DFT results

[transition-state theory on optB88-vdW//r²SCAN+rVV10] bare Mo(110), reaction MoF6 → MoF4* + F* + F*, 1.12 nm² cell, gas at 10 Pa (remark: r2SCAN+rVV10 missed its lab check on sticking probabilities; an upper limit; no saddle was found): base-10 logarithm of the per-site net rate in s⁻¹ at 150 °C, assuming no competing reactions = 4.2, base-10 logarithm of the per-site net rate in s⁻¹ at 250 °C, assuming no competing reactions = 4.2, base-10 logarithm of the per-site net rate in s⁻¹ at 350 °C, assuming no competing reactions = 4.2, base-10 logarithm of the per-site net rate in s⁻¹ at 450 °C, assuming no competing reactions = 4.1
[RPBE] alpha-Co, C interstitial (C_i), in the lowest form on its migration path (remark: this method missed its lab check): Ω_rel = 7.1 Å3
[LAK on r²SCAN geometries] SnO2 (P42/mnm) with W on 4.17% of the Sn sites (1.1×10²¹ cm⁻³), periodic array of neutral dopants, at the undoped r2SCAN lattice, no spin-orbit coupling (remark: not checked against measurements; dopant states pin the Fermi level, so the carrier count is an estimate): ΔE_VBM (doped minus undoped, host cores aligned) = -0.037 eV, spectral weight PKm(k) of the valence band edge state = 99 %, W contribution to the valence band maximum = 0.0 %, minority-spin VBM minus majority-spin VBM = 0.000 eV, EC(doped) − EC(undoped) with the host cores aligned = 0.082 eV, spectral weight retained by the conduction band edge = 95 %
[harmonic transition-state theory on optB88-vdW//rev-vdW-DF2] SiI2CH2CHCH2(ads) → CH2CHCH2(ads) + SiI2(ads) on mixed-terminated (Co/Si) CoSi(100) (remark: the same calculation in rev-vdW-DF2 missed its lab check on barriers; a pose with a barely broken bond is lower; close to its periodic image, so may depend on the cell's size): log10(k1/s⁻¹), forward step, T = 200 °C = 4.6, log10(k1/s⁻¹), forward step, T = 300 °C = 6.1, log10(k1/s⁻¹), forward step, T = 400 °C = 7.1
[B2GP-PLYP-D3(BJ)//ωB97X-D3(BJ)] the gas-phase dissociation SnCl2(CO) → SnCl(CO) + Cl (remark: not checked against measurements): bond dissociation energy D_0 = 3.88 eV
[CCSD(T)//PBE0-D3(BJ)] gas-phase reaction Bi(NEtMe)3 + NH3 → Bi(NH2)(NEtMe)2 + HNEtMe (remark: not checked against measurements; the barrier from the reactants' complex may be much higher): enthalpy of activation at 298 K (one step, relative to separated reactants) = 60.4 kJ/mol
[ωB97M-V//PBE0-D3(BJ)] gas-phase reaction AlMe2(NiPr2) → AlMe2(NHiPr) + propene (remark: not checked against measurements): enthalpy of activation, ΔH‡, at T = 298 K for one step = 276.7 kJ/mol, Δ‡G (one step, 298 K, 1 bar) = 277 kJ/mol, Δ‡G (one step, 500 K, 1 bar) = 277 kJ/mol, Δ‡G (one step, 700 K, 1 bar) = 277 kJ/mol
[rev-vdW-DF2 on r²SCAN+rVV10 geometries] glassy ZrO2, reaction Zr-O + HCl → Zr-Cl + H-O of one molecule with one Zr-O bond, mean over 3 typical bonds (remark: the same calculation in r2SCAN+rVV10 missed its lab check on reaction energies; a learned potential made the glass; the search is unsure in glasses with a metal; many such bonds gave no path; at some sites the attacked bond doesn't fully break; at some sites it includes a lasting rearrangement of the glass): energy of reaction from the separated gas molecule and glass, negative when energetically favored = 1.20 eV
[PBEsol] cubic BP, O dopant on a P site (OP), charge -1, O relaxed off the site (remark: from a small supercell, whose images affect the defect strongly): O–B distance for the 2 nearest B atoms among the neighbors of O and of its initial site = 1.50 Å, spring constant for stretching between oxygen and each of the 2 closest boron atoms adjacent to it or to its initial position = 10.3 eV/Å², d(O–B) for the 3rd–4th closest B atoms among the neighbours of O and of its original site = 2.46 Å, O–B stretching force constant for the 3rd to 4th nearest B among the neighbors of O and of its initial site = -1.0 eV/Å²
[ωB97M-V//ωB97X-D3(BJ)] H⁺ loss from the rearranged gas-phase HfH4⁺ ion to give HfH3 (remark: not checked against measurements): dissociation energy D_0 = 7.88 eV
[HSE06 on r²SCAN+rVV10 geometries] layered hexagonal (held flat) ZnO, clamped to the wurtzite phase's (0001) plane at -1% biaxial strain (remark: not checked against measurements): total energy relative to the wurtzite-structure film = 344.3 meV per formula unit
[HSE06] 2H-WSe2, Na interstitial (Na_i): nearest-neighbour Na–Se distance, charge state +1 = 2.65 Å
[r²SCAN+rVV10] SiH2I2 on clean NiSi(010) (Pnma setting, b the shortest axis), coverage 0.89 per nm², intact (remark: partly dissociated, with a bond stretched by over 18%; the thin slab distorts; the surface is metastable, as it has a lower form; at best metastable, as a reacted form is lower in r2SCAN+rVV10): surface deformation energy = 0.13 eV, ΔE_def of the adsorbate = 3.04 eV, interaction energy of the deformed adsorbate and surface = -5.59 eV, nonlocal correlation contribution to the adsorption energy (dispersion) = -0.57 eV, ΔZPE_ads = -0.01 eV, highest harmonic vibrational frequency of the adsorbate = 2211 cm-1
[PBE0-D3(BJ)//ωB97X-D3(BJ)] gas-phase dissociative electron attachment e⁻ + CHCl=CHCl → CHClCCl + H⁻, parent molecule: (Z)-1,2-dichloroethylene (remark: not checked against measurements): thermodynamic threshold energy at 0 K = 3.91 eV
[r²SCAN-D4//PBE0-D3(BJ)] the gas-phase reaction TeH(iPr) → Te + C3H8 (remark: not checked against measurements; the products need a change of spin): enthalpy of activation, ΔH‡, at T = 298 K for one step = 148.0 kJ/mol
[PBEsol on HSE06 geometries] InGaZnO4 [P2/m, No. 10], antisite Ga on the Zn sublattice paired with antisite Zn on the Ga sublattice (GaZn–ZnGa), Ga and Zn ordered in rows, charge +1, spin 1/2, about C1 symmetry, nucleus: O with 1 Ga at 1.95 Å and 2 Zn at 2.04 to 2.07 Å, with the most spin: isotropic ¹⁷O HFCC = -16.9 MHz, anisotropic ¹⁷O hyperfine coupling constant b (A∥ = a + 2b) = -54.5 MHz, e²qQ/h for ¹⁷O = -3.77 MHz, N↑ − N↓ in the atom's Voronoi cell = 0.362 electrons